First-principles data

## monoclinic Ta₅Fe [C2/m]
WC results
calculated E_g: 0.0 eV

## tetragonal YAgS₂ [P4̄2₁m]
HSE06 results
calculated E_g: 2.2 eV